Within harmonic transition-state theory on optB88-vdW//rev-vdW-DF2, the reaction Ti(CH3CH(CH3)O)4* → Ti(CH3CH(CH3)O)3(CH3C(CH3)O)* + H* on Al-terminated Al3Ti(110) precovered with 5.9 CH3 per nm² (1.87 nm² cell) (remark: the same calculation in rev-vdW-DF2 missed its lab check on clean surfaces' barriers; an adsorbed state may be short-lived; the barrier may be too low, as DFT didn't follow the whole path; may be too fast, as any rise to the separated fragments isn't counted) is found to have a log10 k_fwd (s⁻¹) at 200 °C of -11.2, a log10 k_fwd (s⁻¹) at 300 °C of -8.0 and a log10 k_fwd (s⁻¹) at 400 °C of -5.7.

the dissociation of adsorbed Ta(NH)I to adsorbed TaI and NH on N-terminated ε-TaN(10-11) was studied in harmonic transition-state theory on rev-vdW-DF2 (remark: this method missed its lab check on barriers; the saddle has no imaginary mode on a rigid slab), where its log10 k_fwd (s⁻¹) at 200 °C equals 4.1, its log10 k_fwd (s⁻¹) at 300 °C equals 5.6, its log10 k_fwd (s⁻¹) at 400 °C equals 6.6 and its 300 °C reverse rate constant per site at unit coverages, log10(k/s⁻¹) equals 8.0.

Within harmonic transition-state theory on rev-vdW-DF2, SiCl(CH3)2* dissociation into SiClCH3* and CH3* on Ir(111) (remark: this method missed its lab check on barriers) is found to have a log10 k_fwd (s⁻¹) at 200 °C of 7.1, a log10 k_fwd (s⁻¹) at 300 °C of 8.0, a log10 k_fwd (s⁻¹) at 400 °C of 8.6 and a 300 °C reverse rate constant per site at unit coverages, log10(k/s⁻¹) of 4.5.

Within harmonic transition-state theory on RPBE//rev-vdW-DF2, the dissociation of adsorbed CH3CH2CHC into adsorbed CH3CHCHC and H on the Ni/Si-terminated NiSi(111) surface is found to have a log10 k_fwd (s⁻¹) at 200 °C of 1.5, a log10 k_fwd (s⁻¹) at 300 °C of 3.6, a log10 k_fwd (s⁻¹) at 400 °C of 5.0 and a 300 °C reverse rate constant per site at unit coverages, log10(k/s⁻¹) of 4.5.